When HfMnRh2 (P4/mmm) is calculated with r²SCAN, the Fermi-level density of states g(EF) in the presence of SOC is 0.21 per eV per atom and the cohesive energy including spin-orbit coupling is 5.74 eV per atom. We ran r2SCAN+U on Ni6OF11 (Amm2) and found that its mean atomic volume is 11 Å^3/atom.